Within PBEsol+DMFT, the (001) tetragonal CoSc2Mg2 surface (space group I4/mmm, no. 139) (10.0 Å thick) is found to have a maximum long-time d-shell magnetic moment in the paramagnetic phase of 0.431 μB, a largest instantaneous d-shell moment m_inst of 1.475 μB and a quasiparticle mass renormalisation of 1.485.
tetragonal Ta2VSi2 (space group P4/mbm, no. 127) was studied in PBEsol+DMFT, where its maximum long-time d-shell magnetic moment in the paramagnetic phase equals 0.389 μB, its largest instantaneous d-shell moment m_inst equals 1.867 μB and its quasiparticle mass renormalisation equals 1.226.
SrCo2GeP (space group I4mm) was studied in PBEsol+DMFT, where its maximum long-time d-shell magnetic moment in the paramagnetic phase equals 0.142 μB and its largest instantaneous d-shell moment m_inst equals 1.390 μB.
rhombohedral RuLa2Si (space group R3m, no. 160) was studied in PBEsol+DMFT, where its maximum long-time d-shell magnetic moment in the paramagnetic phase equals 0.099 μB, its largest instantaneous d-shell moment m_inst equals 1.479 μB and its quasiparticle mass renormalisation equals 1.040.
V substituting for Mn in Ti2MnFePt2Ga2 (space group P-4m2) (1 in 4) was studied in PBEsol+DMFT, where its maximum long-time d-shell magnetic moment in the paramagnetic phase equals 1.817 μB and its largest instantaneous d-shell moment m_inst equals 2.452 μB.
Within PBEsol+DMFT, a Sn substitutional on Si in tetragonal GaNi4Ir2Si (space group P-4m2, no. 115) (site fraction 1/4) is found to have a maximum long-time d-shell magnetic moment in the paramagnetic phase of 0.289 μB and a largest instantaneous d-shell moment m_inst of 1.059 μB.
A neutral Cr vacancy in CuZnCr4S8 (space group I-4m2) (28-atom cell) was studied in PBEsol+DMFT, where its maximum long-time d-shell magnetic moment in the paramagnetic phase equals 3.052 μB and its largest instantaneous d-shell moment m_inst equals 3.290 μB.
A neutral C-on-Ni antisite defect in hexagonal Ni3C (space group P6322, no. 182) (supercell of 24 atoms) was studied in PBEsol+DMFT, where its maximum long-time d-shell magnetic moment in the paramagnetic phase equals 0.144 μB and its largest instantaneous d-shell moment m_inst equals 1.064 μB.
Ba2CoSi2O7 (space group P-421m) was studied in PBEsol+DMFT, where its maximum long-time d-shell magnetic moment in the paramagnetic phase equals 2.881 μB and its largest instantaneous d-shell moment m_inst equals 2.902 μB.
rhombohedral MoCrF6 (space group R-3, no. 148) was studied in PBEsol+DMFT, where its maximum long-time d-shell magnetic moment in the paramagnetic phase equals 2.933 μB and its largest instantaneous d-shell moment m_inst equals 3.007 μB.
triclinic VS3 (space group P-1, no. 2) was studied in PBEsol+DMFT, where its maximum long-time d-shell magnetic moment in the paramagnetic phase equals 0.242 μB and its largest instantaneous d-shell moment m_inst equals 1.793 μB.
Within PBEsol+DMFT, a neutral Mn-on-W antisite defect in triclinic WMnO4 (space group P-1, no. 2) (supercell of 36 atoms) is found to have a maximum long-time d-shell magnetic moment in the paramagnetic phase of 4.823 μB and a largest instantaneous d-shell moment m_inst of 4.841 μB.